Simulation summary

We ran r2SCAN0+SOC on Pb₂SnBr₆ (No. 12) and found that its calculated E_gap is 3.22 eV.